| Compound | System | Functional | Remark | Quadrupole coupling C_Q of ¹⁷O [MHz] |
|---|---|---|---|---|
| amorphous InGaZnO4 of low density (4.75 g/cm³) | O atom (bonded to 1 In, 1 Ga and 1 Zn; 3.74 Å from the defect) at an O vacancy (charge 0; the missing O was bonded to 1 In and 3 Zn; nearest metals Zn at 1.6 Å, In at 1.6 Å, Zn at 2.3 Å, Zn at 3.0 Å and Zn at 3.1 Å) | HSE06 on r2SCAN geometries | such values missed their lab check; a learned potential made the glass; includes a lasting rearrangement of the glass | 5.07 |